| Crystal | Case | Method | Newly formed Zr–Si bond distance in the final state [Å] |
|---|---|---|---|
| H-terminated Si(100)-(2×1) with one H per dimer atom | reaction Si-H* + ZrI4 → Si-ZrI3* + HI (ligand exchange on a hydrogen-ended surface), 1.18 nm² surface cell | r²SCAN+rVV10 | 2.67 |